DFT results

r2SCAN+SOC run on HfMoN4Zr2 (space group P3m1), neutral interstitial nitrogen, 32-site supercell, all Δμ = 0 relative to the elemental phases (remark: doubtful: it includes the strain energy of another functional's geometry) finished: defect formation energy = 1.78 eV
r2SCAN run on Ge3SrZn4 (space group P4/mmm) finished: density of states within about 0.4 eV of the Fermi level = 0.203 states/eV per atom
LDA run on CdRh4Zn2Ge (space group P4/mmm) finished: calculated band gap = 0.00 eV
r2SCAN+D3(BJ)-ATM run on InNbO4 (space group P2/c), molybdenum incorporated on the niobium sublattice, 1 out of 4 finished: substitution energy = 3.40 eV
Stillinger-Weber (force field) run on Hg2Se2TeZn (space group P1) finished: bulk modulus = 55 GPa
AM05 run on VTa2NbC4 (space group R3m), neutral Nb vacancy, 32-atom cell finished: density of states within about 0.4 eV of the Fermi level = 0.356 states/eV per atom
HSE06 run on HfSi2 (space group C2/c), lithium incorporated on the silicon sublattice (next to 4 Hf and 4 Si), 1 out of 20 finished: density of states within about 0.4 eV of the Fermi level = 0.184 states/eV per atom
LDA run on HfIr6Si4 (space group P-6m2), neutral hafnium on the iridium site (11-fold site), 33-site supercell, all Δμ = 0 relative to the elemental phases (remark: doubtful: it includes the strain energy of another functional's geometry) finished: defect formation energy = -0.12 eV
PET-OMat-S (machine-learned potential) run on Mn3O6Re (space group P21/c) (remark: not the ground state; without LO-TO splitting) finished: top optical phonon = 715 cm-1
HSE06 run on Ni3Cu2Ga (space group Cmmm), neutral Ga-on-Cu antisite, 36-atom cell finished: density of states within about 0.4 eV of the Fermi level = 0.314 states/eV per atom
TASK run on As2B3InP2 (space group Amm2), cadmium incorporated on the indium sublattice, with 16.7% cadmium finished: density of states within about 0.4 eV of the Fermi level = 0.058 states/eV per atom
r2SCAN+D3(BJ) run on ordered PtS1.5Se0.5 (space group P21/m) finished: calculated smallest direct gap = 0.839 eV
HSE06 run on ZrTi4Fe5 (space group P4/mmm), neutral Ti-on-Zr antisite, 40-atom cell, from the pure elements (remark: doubtful: it includes the strain energy of another functional's geometry) finished: defect formation energy = -0.61 eV
HSE06 run on Mg2HfPt3 (space group P-3m1) finished: density of states within about 0.4 eV of the Fermi level = 0.386 states/eV per atom
MACE-MPA-0 (machine-learned potential) run on BCoMg (space group P4/nmm) finished: volume = 11.5 Å³/atom
PET-OMat-S (machine-learned potential) run on AuNi4Tm (space group F-43m), silver incorporated on the gold sublattice, 1 out of 4 finished: substitution energy = 0.53 eV